Computed values

1. monoclinic HfO2 (space group P21/c), Mg on Hf's site, net spin 1 μB at charge +1 and 0 μB at charge 0: HISS (remark: the same atoms are lower as another defect; from an extrapolated curve; such barriers missed their lab check, and real ones can be far lower) Marcus barrier for electron capture in charge state +1 2.30 eV
2. diamond cubic Si, substitutional rhodium (Rh(Si)), M_tot = 0 μ_B at q = +1, M_tot = 1 μ_B at q = 0: HISS (remark: such barriers missed their lab check, and real ones can be far lower) Marcus barrier for electron capture in charge state +1 0.37 eV, classical hole capture barrier at charge 0 from the configuration coordinate diagram 0.47 eV, non-radiative hole-capture barrier by Marcus theory, starting from charge state 0 0.32 eV
3. β-Si3N4 (space group P63/m), interstitial Rh, net spin 2 μB at charge +1 and 1 μB at charge 0: DD-r²SCAN (remark: such barriers missed their lab check, and real ones can be far lower) Marcus barrier for electron capture in charge state +1 1.09 eV, non-radiative hole-capture barrier by Marcus theory, starting from charge state 0 2.13 eV